formula, space group, method, volume [Å³ per atom]
ordered Mg0.5Zn0.5Se, No. 156, r²SCAN, 24